Simulation summary

Within DFT-r2SCAN, a free-standing 1.17 nm thick (10-10) film of Ru (P63/mmc) (10 atomic layers, both faces Ru-terminated and cut 0.78 Å above the next layer, with 8.7 O atoms/nm² adsorbed in an ordered layer on the top face) (remark: magnetic here, unlike the bulk, perhaps spuriously; functionals differ widely on its moments) is found to have a Fermi-level DOS normalized per conductor atom of 0.938 states/(eV atom).
A self-supporting film (orientation (110), thickness 0.67 nm) of Mo (Im-3m) (3 atomic planes, ordered array of 7.1 Cl adatoms per nm² on the upper surface) was studied in PBEsol on rescaled r2SCAN geometries, where its Fermi-level DOS normalized per conductor atom equals 1.03 states/(eV atom).